Calculated properties

## MgRh2SnO6 (R3)
r2SCAN results
heat of formation: -1.6 eV per atom

## hexagonal VSc$_2$B$_6$ (#191)
r2SCAN results
unscreened free-electron (Drude) plasma energy: 3.70 eV
unscreened plasma energy (minimum over polarisation directions): 3.34 eV
lowest volume plasmon energy E$_p$: 21.53 eV
opaque-surface solar absorptance α$_{sol}$: 50 %
luminous transmittance of a 10 nm thick film: 26 %
hyperbolic window width: 0.00 eV

## rhombohedral Bi$_3$Au$_8$Sr (#160)
r2SCAN results
volume-normalized absorption cross section of a small nanosphere in water (400–700 nm): 12 μm²/μm³
volume-normalized absorption cross section of a small nanosphere in water (700–1350 nm): 3.5 μm²/μm³

## orthorhombic BaSrCu$_3$CmO$_7$ (#25)
r2SCAN+U results
volume per atom: 13 Å3/atom

## RbAcCuO3 (C2/m)
r2SCAN+U results
maximum sphere-projected spin moment: 0.53 μ_B

## orthorhombic Ga$_2$Rh$_5$As (#55)
r2SCAN results
C$_{11}$: 237 GPa
C$_{12}$: 146 GPa
C$_{13}$: 182 GPa
C$_{22}$: 290 GPa
C$_{23}$: 174 GPa
C$_{33}$: 340 GPa

## orthorhombic YSi (#63)
r2SCAN results
remark: metallic, and in good metals electrons carry most of the heat
B/G: 1.36
longitudinal wave speed c$_L$: 6.31 km/s
S-wave velocity V$_S$: 3.85 km/s
average sound speed v$_{avg}$: 4.25 km/s
Debye temperature θ$_D$: 453 K
minimum lattice thermal conductivity: 1.0 W/m·K

## monoclinic AgKCsBr$_3$ (#11)
r2SCAN+rVV10 results
Ag–Br nearest-neighbor distance: 2.66 Å
K–Br nearest-neighbor distance: 3.19 Å
Cs–Br nearest-neighbor distance: 3.52 Å

## triclinic Ti$_3$PdSr$_4$O$_{12}$ (#2)
r2SCAN results
electron effective mass m$_n$* (density of states): 1.2 m_e
conduction band effective density of states N$_c$ at 300 K: 3.3e+19 cm^-3
E$_{CB2}$ − E$_{CB1}$: 0.34 eV
effective mass (holes): 3.7 m_e
hole DOS effective mass: 8.9 m_e
N$_v$ at 300 K: 6.7e+20 cm^-3

## orthorhombic NbHf$_3$B$_4$ (#38)
r2SCAN results
DOS at E$_F$ with SOC: 0.38 per eV per atom
cohesion energy calculated with SO coupling: 6.95 eV per atom

## orthorhombic MgCaBaSbAs (#36)
r2SCAN+rVV10 results
electron effective mass m$_n$* (density of states): 0.48 m_e
conduction band effective density of states N$_c$ at 300 K: 8.3e+18 cm^-3
E$_{CB2}$ − E$_{CB1}$: 1.12 eV
effective mass (holes): 0.42 m_e
hole DOS effective mass: 0.59 m_e
N$_v$ at 300 K: 1.1e+19 cm^-3

## W2SnMnLi4O12 (#1)
r2SCAN+U results
computed E$_g$ (with SOC): 1.73 eV

## orthorhombic PbFr$_2$O$_3$ (#63)
r2SCAN results
electron effective mass m$_n$* (density of states): 0.37 m_e
conduction band effective density of states N$_c$ at 300 K: 5.6e+18 cm^-3
E$_{CB2}$ − E$_{CB1}$: 1.84 eV
effective mass (holes): 8.9 m_e
hole DOS effective mass: 12 m_e
N$_v$ at 300 K: 1.1e+21 cm^-3

## trigonal PdK$_2$F$_6$ (#164)
r2SCAN results
V$_{zz}$(K): 0.084 ×10²¹ V/m²
K-site field-gradient asymmetry parameter: 0.00
K quadrupolar coupling constant C$_Q$ (absolute value): 0.122 MHz
max. NQR freq. (K): 0.061 MHz
V$_{zz}$(F): 21.7 ×10²¹ V/m²
F-site field-gradient asymmetry parameter: 0.06

## tetragonal RhFe$_4$ (#87)
r2SCAN results
ρλ along the worst axis: 12.3 ×10⁻¹⁶ Ω m²
degree of spin polarization of the current: 56 %

## Ca2Pt3AgGa4 (P-4m2)
r2SCAN results
imaginary part of the interband dielectric function at 0.5 eV: 110
imaginary part of the interband dielectric function at 0.75 eV: 62
imaginary part of the interband dielectric function at 1 eV: 42
imaginary part of the interband dielectric function at 1.25 eV: 28
imaginary part of the interband dielectric function at 1.5 eV: 21
imaginary part of the interband dielectric function at 2 eV: 12

## monoclinic CuY$_3$Ge$_3$ (#12)
r2SCAN results
Bader partial charge averaged over Y sites: 1.57 e
Bader partial charge averaged over Cu sites: -0.45 e
Bader partial charge averaged over Ge sites: -1.42 e

## orthorhombic LuPoBr (#59)
r2SCAN+rVV10 shifted to the HSE06 gap results
long-wavelength index of refraction: 2.56
electronic contribution to the dielectric constant: 6.55
refractive index at 589 nm: 2.89
birefringence in the long-wavelength limit: 0.406
birefringence at a wavelength of 589 nm: 0.677
direct absorption edge (α = 1 μm⁻¹): 2.52 eV

## Ca3Ga3Si (C2/m)
r2SCAN results
wavelength of the dip in reflectivity: 540 nm
minimum reflectance of the dip: 47 %

## Ag14InBi (P4/mmm)
r2SCAN results
lightness (L*): 92
colour parameter a*: -4
yellowness (b*): 10
CIELAB chroma C*: 11

## monoclinic In$_2$ScYTe$_4$ (#10)
r2SCAN+rVV10 results
Fermi-level density of states: 0.070 per eV per atom

## Ti2CoPd (P4/mmm)
r2SCAN results
volume per atom: 15 Å3/atom

## CaPd4Si3 (P4/mmm)
r2SCAN results
imaginary part of the interband dielectric function at 0.5 eV: 62
imaginary part of the interband dielectric function at 0.75 eV: 53
imaginary part of the interband dielectric function at 1 eV: 41
imaginary part of the interband dielectric function at 1.25 eV: 37
imaginary part of the interband dielectric function at 1.5 eV: 21
imaginary part of the interband dielectric function at 2 eV: 11

## Gd2Bi2O7 (Fd-3m)
r2SCAN results
computed E$_g$: 0.0 eV